Calculated properties

Sr3Ni4Ge4 (Immm), (010) surface, ending in Sr3Ni4Ge4 over Sr3Ni4Ge4 / r2SCAN meta-GGA / half the trace of the surface stress tensor (tensile positive): 0.6 N/m
Ca4Ag3Sn (R-3m), (11-20) surface, ending in Ca4Ag3Sn over Ca4Ag3Sn / r2SCAN meta-GGA / half the trace of the surface stress tensor (tensile positive): 0.7 N/m
HoMnSi (Pnma), (1 0 1) face, HoSi termination above Ho / r2SCAN meta-GGA / half the trace of the surface stress tensor (tensile positive): 0.8 N/m
MnCo4Ga5 (P4/mmm), (1 0 1) face, CoGa termination above CoGa and MnGa / r2SCAN meta-GGA / half the trace of the surface stress tensor (tensile positive): 1.8 N/m
CaMg2Ga (Cmcm), (1 0 0) face, CaMg2Ga termination above CaMg2Ga / r2SCAN meta-GGA / half the trace of the surface stress tensor (tensile positive): 0.1 N/m
Al2V4O9 (C2/c), (0 0 1) face, V termination above 3 O / r2SCAN+U / half the trace of the surface stress tensor (tensile positive): -1.4 N/m
Bi4Te5Se (C2/m), (1 0 0) face, BiTe2 termination above Bi / r2SCAN+rVV10 / half the trace of the surface stress tensor (tensile positive): -0.1 N/m
NpPd2Si2 (I4/mmm), (1 0 3) face, Pd termination above Si / r2SCAN meta-GGA / half the trace of the surface stress tensor (tensile positive): 1.1 N/m
HoNi2Ge2 (I4/mmm), (1 0 3) face, Ni termination above Ge / r2SCAN meta-GGA / half the trace of the surface stress tensor (tensile positive): 1.2 N/m
calcite-type VBO3, (10-14) face, O termination above VBO / r2SCAN+U / half the trace of the surface stress tensor (tensile positive): 1.4 N/m
TbWC2 (Pnma), (001) surface, ending in C over W / r2SCAN meta-GGA / half the trace of the surface stress tensor (tensile positive): -2.3 N/m
LaIrIn4 (Cmcm), (100) surface, ending in LaIrIn4 over LaIrIn4 / r2SCAN meta-GGA / half the trace of the surface stress tensor (tensile positive): 1.5 N/m
Ca2MnPt3Ge4 (P-4m2), (1 1 2) face, PtGe termination above Ca2MnPtGe2 / r2SCAN meta-GGA / half the trace of the surface stress tensor (tensile positive): 1.3 N/m
Fe5Ni7 (C2/m), (3 1 2) face, Fe5Ni7 termination above Fe5Ni7 / r2SCAN meta-GGA / half the trace of the surface stress tensor (tensile positive): 2.6 N/m
MnFeO(BO3) (Pnma), (2 1 0) face, 3 O termination above O / r2SCAN+U / half the trace of the surface stress tensor (tensile positive): 1.6 N/m
Ta2Co (I4/mcm), (2 1 1) face, Co termination above Ta / r2SCAN meta-GGA / half the trace of the surface stress tensor (tensile positive): 3.5 N/m
Zr4N (Cmce), (1 1 0) face, a half-occupied layer of N termination above 2 Zr / r2SCAN meta-GGA / half the trace of the surface stress tensor (tensile positive): 1.3 N/m
ScTi3N4 (Cmmm), (2 0 1) face, ScTi3N4 termination above ScTi3N4 / r2SCAN meta-GGA / half the trace of the surface stress tensor (tensile positive): 4.1 N/m
InSiSe3 (P-31m), (10-12) face, Se termination above Se, InSi, Se and Se / r2SCAN+rVV10 / half the trace of the surface stress tensor (tensile positive): 0.3 N/m
Ca2NiZn (P21/m), (1 0 0) face, Zn termination above Ca / r2SCAN meta-GGA / half the trace of the surface stress tensor (tensile positive): 0.6 N/m
AuCu3-type YbSn3, (1 1 0) face, a half-occupied layer of Sn termination above YbSn / r2SCAN meta-GGA / half the trace of the surface stress tensor (tensile positive): 0.5 N/m
V6ZnAl5 (Immm), (0 1 1) face, a half-occupied layer of Zn termination above V / r2SCAN meta-GGA / half the trace of the surface stress tensor (tensile positive): 1.5 N/m
Mo6SbS8 (R-3), (11-20) face, a half-occupied layer of S termination above a half-occupied layer of S and Mo / r2SCAN meta-GGA / half the trace of the surface stress tensor (tensile positive): 0.0 N/m
L12 Ni3Sn, (1 1 0) face, a half-occupied layer of NiSn termination above 2 Ni / r2SCAN meta-GGA / half the trace of the surface stress tensor (tensile positive): 1.6 N/m
NbSiAs (P4/nmm), (0 0 1) face, As termination above Nb / r2SCAN meta-GGA / half the trace of the surface stress tensor (tensile positive): 1.9 N/m
CrN (P63/mmc), (10-10) face, N termination above 2 Cr / r2SCAN meta-GGA / half the trace of the surface stress tensor (tensile positive): 0.9 N/m
HoRh2Si2 (I4/mmm), (1 0 1) face, a half-occupied layer of Ho termination above Rh / r2SCAN meta-GGA / half the trace of the surface stress tensor (tensile positive): 0.3 N/m
Cu2C3S3 (P-1), (1 1 1) face, Cu termination above Cu2C6S6 / r2SCAN meta-GGA / half the trace of the surface stress tensor (tensile positive): 0.2 N/m
CaNiGa6 (P4/mmm), (0 0 1) face, a half-occupied layer of Ca termination above Ga / r2SCAN meta-GGA / half the trace of the surface stress tensor (tensile positive): 2.3 N/m
SbAs3Se6 (P21/m), (1 0 -2) face, Se termination above Sb / r2SCAN+rVV10 / half the trace of the surface stress tensor (tensile positive): 0.2 N/m
SmSbTe (P4/nmm), (1 0 1) face, Te termination above Sb / r2SCAN+rVV10 / half the trace of the surface stress tensor (tensile positive): 1.4 N/m
fluorite-type PtAl2, (1 1 0) face, a half-occupied layer of PtAl2 termination above PtAl2 / r2SCAN meta-GGA / half the trace of the surface stress tensor (tensile positive): -0.5 N/m